Simulation summary

Q: What does r2SCAN give for BaTiIr (P4/nmm)?
A: The ε″ (interband, 0.5 eV) is 17, the ε″ (interband, 0.75 eV) is 14, the ε″ (interband, 1 eV) is 28, the ε″ (interband, 1.25 eV) is 26, the ε″ (interband, 1.5 eV) is 21 and the ε″ (interband, 2 eV) is 11.

Q: What does r2SCAN give for GaAu6Ag (Amm2, no. 38)?
A: The ε″ (interband, 3 eV) is 7.0 and the ε″ (interband, 5 eV) is 4.8.

Q: What does r2SCAN give for Al2Pd2Ca (I4/mmm, no. 139)?
A: The ε″ (interband, 0.5 eV) is 84, the ε″ (interband, 0.75 eV) is 67, the ε″ (interband, 1 eV) is 43, the ε″ (interband, 1.25 eV) is 38, the ε″ (interband, 1.5 eV) is 19 and the ε″ (interband, 2 eV) is 6.8.

Task: estimate the r2SCAN result for LaIr2Ge2 (P4/nmm).
Answer: ε″ (interband, 3 eV) 13 and ε″ (interband, 5 eV) 10

Q: What does r2SCAN give for Cu3Ta3N (Fd-3m, no. 227)?
A: The ε″ (interband, 0.5 eV) is 72, the ε″ (interband, 0.75 eV) is 77, the ε″ (interband, 1 eV) is 44, the ε″ (interband, 1.25 eV) is 31, the ε″ (interband, 1.5 eV) is 20 and the ε″ (interband, 2 eV) is 18.

Q: What does r2SCAN+rVV10 give for La4GeAsS2 (P2/m, no. 10)?
A: The ε″ (interband, 0.5 eV) is 2.1, the ε″ (interband, 0.75 eV) is 1.9, the ε″ (interband, 1 eV) is 4.0, the ε″ (interband, 1.25 eV) is 7.0, the ε″ (interband, 1.5 eV) is 7.5 and the ε″ (interband, 2 eV) is 5.8.

Q: What does r2SCAN give for PaRuZn2 (P21/m)?
A: The ε″ (interband, 3 eV) is 18 and the ε″ (interband, 5 eV) is 11.

Task: estimate the r2SCAN result for ZnIr3Sr2Ge4 (P-4m2, no. 115).
Answer: ε″ (interband, 3 eV) 8.1 and ε″ (interband, 5 eV) 6.4